Simulation summary

Q: What does ωB97M-V/SMD//B3LYP-D4 give for transition state 3 along the aqueous-phase Br2 oxidation pathway of the Zn-S bond in cluster Zn(OH)(H2O)2-SH, representing ZnS (3 further explicit waters, etchant at 1 mol/L, multistep oxidation; at this point: Zn-Br forms) (remark: the vibrations don't confirm a saddle)?
A: The Zn-S Wiberg bond order (bond to the leaving group) is 0.36, the IAO partial charge of the central Zn is 1.48 e, the IAO atomic charge on the departing S atom is -0.58 e and the Wiberg index for the partially formed Zn-Br bond is 0.04.